| Formula | System | Method | Remark | Result |
|---|---|---|---|---|
| 6-atom Rh cluster on β-Si3N4(10-10) with 4.5 NH2 and 4.5 NH per nm² | lowest in energy among the heaped or upright isomers | r2SCAN+rVV10 | may include a change of the surface itself; an atom lies within the surface | net Bader charge on the cluster -0.39 e; net Hirshfeld spin moment on the cluster 2.0 μB |
| 2-atom Ti nanocluster on the hydroxylated α-Al2O3(0001) surface carrying 15.3 bridging OH per nm² | putative ground state, reactive adsorption included | r2SCAN+rVV10 | it reacts with the surface, and a lower structure may well be missing | net Bader charge on the cluster 2.88 e; net Hirshfeld spin moment on the cluster 3.4 μB; adhesion energy against the free cluster frozen in this shape (positive if bound) 8.20 eV |